Calculated properties

Within MACE-MPA-0+D3(BJ) (machine-learned potential), an atomically thin sheet of 1T-SnSe$_{2}$ (4 layers) is found to have a cleavage energy E$_{cl}$ of 0.39 J/m2.

Within PET-OMAD-S+D3(BJ) (machine-learned potential), an atomically thin sheet of As$_{2}$S$_{3}$ (#2) (1 layer) is found to have a cleavage energy E$_{cl}$ of 0.53 J/m2.

Within PBE+D3(BJ), an atomically thin sheet of HfSnS$_{2}$Se$_{2}$ (#6) (1 layer) is found to have a cleavage energy E$_{cl}$ of 0.35 J/m2.

Within PET-MAD-S 1.6+D3(BJ) (machine-learned potential), an atomically thin sheet of BiSbTe$_{3}$ (#11) (2 layers) is found to have a cleavage energy E$_{cl}$ of 0.33 J/m2.